With r2SCAN+rVV10, we obtain for the (001) surface of romarchite (SnO) an ionization energy of 4.4 eV. As measured, SnO (P4/nmm) has an ionisation energy of 4.65 eV (film, p-type, measured in air, photoelectron spectroscopy in air).
With r²SCAN, we obtain for the monoclinic Be2Ge5N8 (100) surface in P21/m an ionization energy of 5.8 eV.
Calculations on the orthorhombic BiIn2Cs3As2 (001) surface in Cmce with r2SCAN+rVV10 yield an ionization energy of 2.0 eV.
Calculations on the (10-11) surface of ZnInF3 in P63/mmc with r²SCAN yield an ionization energy of 5.6 eV.
Calculations on the trigonal Cu3CsO2 (0001) surface in P-3m1 with r²SCAN yield an ionization energy of 2.1 eV.
With r2SCAN+rVV10, we obtain for the monoclinic ThGd2SrAs4 (10-1) surface in P2/c an ionization energy of 4.0 eV.
Calculations on the cubic NF3 (100) surface in P213 with r2SCAN+rVV10 yield an ionization energy of 8.9 eV.
With r²SCAN, we obtain for the orthorhombic La2SiP2O2 (310) surface in Ibam an ionization energy of 4.0 eV.
With r²SCAN, we obtain for the monoclinic ordered Hf0.5Ti0.5O2 (11-1) surface in P2/c an ionization energy of 7.5 eV.
With r²SCAN, we obtain for the (001) surface of MgAl4Te7 in P21 an ionization energy of 5.8 eV.
Calculations on the (01-12) surface of Cu3BO3 in R-3c with r2SCAN+U yield an ionization energy of 5.2 eV.
Calculations on the (110) surface of ZrRuTe in F-43m with r2SCAN+rVV10 yield an ionization energy of 3.9 eV.
Calculations on the hexagonal Mg2SrN2 (0001) surface in P63/mmc with r²SCAN yield an ionization energy of 3.5 eV.
Calculations on the cubic CdTeSe (100) surface in P213 with r²SCAN yield an ionization energy of 5.0 eV.
With r²SCAN, we obtain for the monoclinic Ga2Se3 (20-1) surface in C2/m an ionization energy of 5.8 eV.
With r2SCAN+U, we obtain for the (001) surface of FeVO4 in C2/m an ionization energy of 6.7 eV.
With r²SCAN, we obtain for the monoclinic LuSb3O6 (010) surface in Pc an ionization energy of 5.7 eV.
Calculations on the tetragonal AlAuLi2As2 (110) surface in I-42d with r²SCAN yield an ionization energy of 4.3 eV.
With r2SCAN+rVV10, we obtain for the monoclinic ordered Sn0.5Ge0.5Se0.5S0.5 (001) surface in P21/m an ionization energy of 5.0 eV.
Calculations on the monoclinic SnPtS4 (100) surface in P2/m with r2SCAN+rVV10 yield an ionization energy of 6.4 eV.
With r2SCAN+rVV10, we obtain for the monoclinic ordered Zr0.5Ti0.5O2 (010) surface in P2/c an ionization energy of 8.3 eV.
With r²SCAN, we obtain for the orthorhombic ordered MgSe0.5S0.5 (120) surface in Pna21 an ionization energy of 6.4 eV.
Calculations on the cubic Sn3As3P (100) surface in I213 with r²SCAN yield an ionization energy of 5.0 eV.
With r²SCAN, we obtain for the rhombohedral MgPbS2 (10-14) surface in R-3m an ionization energy of 4.5 eV.